Computed values

TlPS2Se2 [C2] by DFT-r2SCAN (remark: without LO-TO splitting) => highest optical phonon frequency at Γ 551 cm^-1
ScLa$_4$ [I4/m, No. 87] by DFT-PBEsol (remark: without LO-TO splitting) => highest optical phonon frequency at Γ 141 cm^-1
GaAl$_3$Zn$_4$As$_4$O$_4$ [P1, No. 1] by MACE-MPA-0 (machine-learned potential) (remark: without LO-TO splitting) => highest optical phonon frequency at Γ 595 cm^-1
Ga2AlAsSb2 [P3m1] by DFT-PBEsol => elastic constant C$_{33}$ 114.5 GPa, elastic constant C$_{44}$ 28.40 GPa, ν$_H$ 0.262, Vickers hardness H$_V$ from an empirical formula 4.790 GPa, isotropic aggregate V$_P$ 4.434 km s⁻¹, shear sound speed (polycrystalline) 2.518 km s⁻¹
CdI2-type VTe$_2$, +6.75% shear strain between [1-100] and [11-20] by r2SCAN+D3(BJ) (remark: without LO-TO splitting) => highest optical phonon frequency at Γ 268 cm^-1
SnCdCu$_2$SeTe$_3$ [Cm, No. 8], +3% uniaxial strain along [010] by MACE-MPA-0 (machine-learned potential) => lowest optical phonon frequency at Γ (imaginary shown as negative) 45.07 cm^-1
Zn4SSe3 [P-43m] by AM05 => calculated E$_{gap}$ 1.54 eV
MgAgSe2O6 [C2/m] by DFT-PBEsol => N(E) within ~0.2 eV of E$_F$ 0.237 states/eV per atom
Al$_2$CaS$_4$ [I422, No. 97] by PET-MAD-S 1.6 (machine-learned potential) (remark: without LO-TO splitting) => highest optical phonon frequency at Γ 523 cm^-1
AlAuPd$_2$ [P4/mmm, No. 123] by DFT-PBEsol => Debye temperature derived from elastic moduli 285.0 K
V$_4$W$_2$ZrHfGe$_4$ [I4mm, No. 107] by HISS => N(E) within ~0.4 eV of E$_F$ 0.322 states/eV per atom
TiZrHfSe$_6$ [P312, No. 149] by DFT-r2SCAN => hole conductivity effective mass (directional harmonic mean) 0.228 m₀